Ti4VC4 (I4/m) | PET-OMat-S (machine-learned potential) | lowest optical phonon at the zone centre (negative if imaginary) 217.9 cm⁻¹
orthorhombic ordered YAgZn0.5Hg0.5Ga2 (#21) | HSE | calculated band gap 0.00 eV
monoclinic CdLiNaO2 (#12), ε_biax = +1.5% in the (001) plane | EV93 | calculated smallest direct gap 1.472 eV
rhombohedral NbHfBN (#160), with the lattice vectors of HfNbCN | GAM | density of states within about 0.2 eV of the Fermi level 0.356 states/eV per atom | mean Fermi velocity 5.701 10⁵ m/s
Fe2Pd4CuPt (Cmmm), at 4 GPa | r²SCAN | density of states within about 0.2 eV of the Fermi level 0.500 states/eV per atom | spin polarisation near the Fermi level -37.34 % | largest spin moment on one atom 3.521 μB
Nb2IrZn (P4/mmm) | MS2 | formation energy -0.31 eV per atom
Al5As2Sb3 (R-3m), -1% biaxial strain in the (11-20) plane | HSE | calculated band gap 0.00 eV
rhombohedral Al2YSc2N5 (#160), ε_biax = +1.5% in the (0001) plane | r²SCAN (remark: without LO-TO splitting) | highest zone-center phonon 700 cm⁻¹
tetragonal GaCuNb4 (#97) | WC | density of states within about 0.2 eV of the Fermi level 0.819 states/eV per atom
tetragonal CuLiAu6Sc4 (#107) | SCAN (remark: doubtful: it includes the strain energy of another functional's geometry) | formation energy -0.90 eV per atom
MoIr2Zn (P4/mmm) | LDA (VWN) | density of states within about 0.2 eV of the Fermi level 0.526 states/eV per atom | mean Fermi velocity 6.211 10⁵ m/s
D03 AlCu3, uniaxial strain ∥ [111]: +0.75% | BLYP | density of states within about 0.2 eV of the Fermi level 0.271 states/eV per atom | mean Fermi velocity 12.01 10⁵ m/s | energy relative to the unstrained cell 0.582 meV/atom | uniaxial stress, positive in tension 1.814 GPa
rhombohedral Ge3S2SeTe3 (#146) | rVV10 | density of states within about 0.2 eV of the Fermi level 0.489 states/eV per atom
Sc2B (R-3m), on the lattice of Y2B | HSE | calculated band gap 0.00 eV
tetragonal AuNi (#129) | LDA | density of states within about 0.2 eV of the Fermi level 1.203 states/eV per atom | mean Fermi velocity 2.173 10⁵ m/s | spin polarisation near the Fermi level -59.84 % | largest spin moment on one atom 0.460 μB
Cd2ZnSeTe2 (I-4m2), +2.4% shear strain between [001] and [100] | r2SCAN+D3(BJ)-ATM | energy relative to the unstrained cell 1.308 meV/atom | shear stress 0.574 GPa
tetragonal TaTlCs2Se4 (#121) | HSE | formation energy -1.09 eV per atom
tetragonal platinum(II) sulfide (PtS) (#131), ε_biax = -2.4% in the (110) plane | optB86b-vdW (remark: without LO-TO splitting) | highest zone-center phonon 479 cm⁻¹
tetragonal ordered Mg0.5Cd0.5SnP2 (#82) | LDA | electron effective mass 0.09 electron masses
K2Cs2SSe (P4mm) | B1WC | onset of strong absorption (10 per μm) 3.646 eV | reflectance at 589 nm 11.68 % | refractive index at 589 nm 2.038 | extinction coefficient at 589 nm 0.000 | refractive index at 193 nm 1.564 | extinction coefficient at 193 nm 1.187
tetragonal ZnCuAgGeSe4 (#82) | GGA-PBEsol | formation energy -0.30 eV per atom
palmierite-type barium orthovanadate, at p = 4 GPa | GGA-PBEsol | lowest optical phonon at the zone centre (negative if imaginary) 37.89 cm⁻¹ | mean electronic relative permittivity 4.151 | long-wavelength refractive index (mean over directions) 2.037 | birefringence (extraordinary less ordinary index) 0.014
trigonal bismuth sulfochloride (BiSCl) (#156), with the lattice vectors of BiSBr | vdW-DF3-opt1 | lowest optical phonon at the zone centre (negative if imaginary) 98.48 cm⁻¹
rhombohedral ordered Mg0.4Hg0.4Zn0.2Se (#160) | GGA-PBEsol (remark: doubtful: the gap is so narrow that the bands may be inverted) | electron effective mass 0.04 electron masses
Cd3ZnSe4 (Amm2) | PET-OMat-S (machine-learned potential) | lowest optical phonon at the zone centre (negative if imaginary) 35.26 cm⁻¹
triclinic BaB2SiTe6 (#1), with the lattice vectors of BaB2SiSe6 | GGA-PBEsol | calculated band gap 0.35 eV
tetragonal VW2Ta3 (#123) | HSE | formation energy -0.05 eV per atom
TaIr3 (P63/mmc), on the lattice of TaNi3 | HSE | calculated band gap 0.00 eV
monoclinic NiRhRu2 (#10) | SevenNet-l3i5 (machine-learned potential) (remark: without LO-TO splitting) | highest zone-center phonon 223 cm⁻¹
tetragonal SnCdLi2Te4 (#121) | PET-OMat-S (machine-learned potential) | shear modulus (Hill average) 8.25 GPa | Young's modulus (Hill average) 22.29 GPa | elastic constant C11 33.84 GPa | elastic constant C12 25.17 GPa | elastic constant C13 20.12 GPa | elastic constant C33 28.20 GPa
hexagonal Zn3Rh2Y (#191) | HISS | density of states within about 0.2 eV of the Fermi level 0.388 states/eV per atom
orthorhombic ZnCa2Si (#38) | PET-MAD-S 1.6 (machine-learned potential) | formation energy -0.43 eV per atom